First-principles data

| compound | symmetry | case | method | result |
|---|---|---|---|---|
| NiCu2MnTe4 | P-42m | - | r2SCAN | density of states within about 0.4 eV of the Fermi level 0.585 states/eV per atom; largest spin moment on one atom 3.792 μB |
| Ti3ZrSe12 | Cm | -1% uniaxial strain parallel to [100] | GFN1-xTB (tight binding) | density of states within about 0.4 eV of the Fermi level 0.637 states/eV per atom |
| Au4Y4SiGe3 | Cm | -2.4% (010) biaxial strain | HSE06 | density of states within about 0.4 eV of the Fermi level 0.210 states/eV per atom; energy relative to the unstrained cell 13.05 meV/atom; mean in-plane stress, positive in tension -4.418 GPa |
| Sr5Ga5Sn | P-6m2 | - | r2SCAN+rVV10 | density of states within about 0.4 eV of the Fermi level 0.334 states/eV per atom |